Simulation summary

dielectric-dependent PBE0 predicts that ML MoTe₂ covered by amorphous Al₀.₆Ti₀.₄O₁.₇ (remark: a learned potential made the glass; this method failed its lab check) has a theoretical insulator gap of 5.853 eV. dielectric-dependent PBE0 predicts that Ge covered by amorphous Hf₀.₈Ti₀.₂O₁.₄₅N₀.₃₆ (remark: a learned potential made the glass; this method failed its lab check) has a theoretical insulator gap of 4.471 eV. dielectric-dependent PBE0 predicts that 4H-SiC covered by amorphous Sm₀.₆Ga₀.₄O₁.₅ (remark: a learned potential made the glass; 4f levels left out) has a theoretical insulator gap of 5.305 eV. dielectric-dependent PBE0 predicts that GaN covered by amorphous Dy₀.₈Zr₀.₂O₁.₆ (remark: a learned potential made the glass; 4f levels left out) has a theoretical insulator gap of 5.864 eV. dielectric-dependent PBE0 gives amorphous B2Sr2O5 on GaN (remark: a learned potential made the glass) a theoretical insulator gap of 6.731 eV. dielectric-dependent PBE0 predicts that In₂AsP covered by amorphous Zr₀.₇La₀.₃O₁.₈₅ (remark: a learned potential made the glass; this method failed its lab check) has a theoretical insulator gap of 5.729 eV. dielectric-dependent PBE0 predicts that GaN covered by amorphous Ti₀.₈Nb₀.₂O₂.₁ (remark: a learned potential made the glass) has a theoretical insulator gap of 4.672 eV. dielectric-dependent PBE0 predicts that AlGaAs₂ covered by amorphous Zr₀.₉Ta₀.₁O₂.₀₅ (remark: a learned potential made the glass; this method failed its lab check) has a theoretical insulator gap of 5.442 eV. dielectric-dependent PBE0 gives 4H-SiC covered by amorphous AlNdO₃ (remark: a learned potential made the glass; 4f levels left out) a theoretical insulator gap of 6.086 eV. dielectric-dependent PBE0 predicts that GaN covered by amorphous Al₀.₈Hf₀.₂O₁.₆ (remark: a learned potential made the glass) has a theoretical insulator gap of 7.077 eV. dielectric-dependent PBE0 gives Si covered by amorphous Al₀.₆Hf₀.₄O₁.₇ (remark: a learned potential made the glass; this method failed its lab check) a theoretical insulator gap of 6.812 eV. dielectric-dependent PBE0 predicts that amorphous Zr0.9Sr0.1O1.9 on monolayer MoTe2 (remark: a learned potential made the glass; this method failed its lab check) has a theoretical insulator gap of 5.574 eV.